Calculations on Pb₄CaTe₅ [I4/mmm] with r²SCAN+SOC yield a volume of 34.4 Å³ per atom.